First-principles data

Formula; System; Functional; Remark; Energy separation E_C − E_T for the +2/0 transition between the lowest-energy sites of the two charge states [eV]
low-density a-InGaZnO4 containing one V_O, ρ = 5.53 g cm⁻³; simulation cell of 168 atoms, sample ID 4; r²SCAN; "a learned potential made the glass; not checked against measurements; the RPA puts such levels lower in energy; corrected for the glass's own relaxation"; -0.05